{"compound": "θ-aluminium oxide", "space_group": "C2/m", "system": "complex formed by N replacing O and a H interstitial defect, charge +1, spin 1/2, on the O site with 3 Al at a mean 1.79 Å, about C1 symmetry, nucleus: Al with 3 O at 1.75 to 1.79 Å and 1 N at 1.83 Å, 1.83 Å from the atom with the most spin", "method": "PBEsol on HSE06 geometries", "remark": "this charge is never the stable one; the isotropic part lacks core polarization", "²⁷Al isotropic hyperfine coupling constant [MHz]": -29.8, "axial part b of the aluminum-27 hyperfine interaction (A∥ = A_iso + 2b) [MHz]": -0.84}
{"compound": "aluminium nitride", "system": "complex formed by Mg replacing Al and Y replacing Al, charge +1, spin 1, about C1 symmetry, nucleus: Al with 4 N at 1.85 to 1.91 Å, 1.91 Å from the atom with the most spin", "method": "DD-PBE0 on HSE06 geometries", "remark": "the isotropic part lacks core polarization", "²⁷Al isotropic hyperfine coupling constant [MHz]": -13.4, "axial part b of the aluminum-27 hyperfine interaction (A∥ = A_iso + 2b) [MHz]": 0.76}